Computed values

crystal	functional	remark	result
film of IrO2(100) on YCrO3(001)	r2SCAN+rVV10 with HSE06 band edges	this method failed a lab check: a barrier's change between two metals on one substrate	n-SBH 2.45 eV; p-SBH 1.98 eV
CuGaS2(110) with a CaPtO3(011) overlayer, fit 2	r2SCAN+rVV10	-	work of interfacial separation 1.24 J/m2; shortest interatomic distance across the interface 1.94 angstrom; interface dipole (ID) 0.647 eV
WSTe on WSeTe	r2SCAN+rVV10	-	binding energy per unit area 18.0 meV/Å²; separation between the two sheets 3.98 angstrom; interfacial dipole shift -0.0109 eV
Fm-3m SrO(100) on I-42d CuBS2(101)	r2SCAN+rVV10 with HSE06 band edges	-	ΔEv (SrO relative to CuBS2) -1.02 eV; ΔEc (SrO relative to CuBS2) 1.02 eV